Crystal & Space group & System & Method & Remark & Result \\
\hline
second transition state in the aqueous cleavage of the Si-Si bond of SiHF2-SiH3 (a cluster model of silicon) by F⁻ with NH4⁺ & - & 3 further explicit waters, etchant at 1 mol/L, its parts already together, associative path; at this point: Si-Si breaks & B3LYP-D4/C-PCM & - & d(Si–Si) for the bond to the leaving group 3.167 Å; unsigned wavenumber of the imaginary mode 107 cm⁻¹ \\
ZrO$_2$($\bar{1}$11) (monoclinic, hydroxylated, bridging OH at 4.5 nm⁻²) & - & N atom (bonded to N and C) of intact adsorbed benzotriazole, adsorption density 0.75 nm⁻² & r2SCAN on r2SCAN+rVV10 geometries & at best metastable, as a reacted form is lower; a bond of the surface opens & N Bader charge (ground state) -0.61 e; q$_{Bader}$(N) with the core hole (hole charge included) -0.73 e; core-hole-induced increase in the adsorbate's Bader electron count (overestimates CT) 0.14 \\
monoclinic hafnium oxide & No. 14 & substitutional In on the Hf site complexed with substitutional N on the O site, charge +3, spin 1/2, on the O site with 3 Hf at a mean 2.08 Å, about C1 symmetry, nucleus: N with 2 O at 1.34 to 1.37 Å and 2 Hf at 2.43 to 2.58 Å, part of the defect and with the most spin & r2SCAN on HSE06 geometries & - & ¹⁴N quadrupole coupling constant e²qQ/h 4.98 MHz; spin density integrated over the atom's Voronoi cell 0.641 electrons \\
amorphous InZnO_x (In/Zn = 1/2) & - & O atom (bonded to 2 In and 2 Zn; 2.77 Å from the defect) at an O vacancy with two H 4.3 Å away (charge 0; as two H on metals; the missing O was bonded to 4 In; the metals nearest to the vacant site are In at 2.2 Å, In at 2.7 Å, In at 2.7 Å, In at 2.9 Å and Zn at 3.0 Å) & r²SCAN & such values missed their lab check; a learned potential made the glass; includes a lasting rearrangement of the glass & ¹⁷O quadrupolar coupling constant C_Q 2.33 MHz; quadrupolar asymmetry parameter η$_Q$ 0.46 \\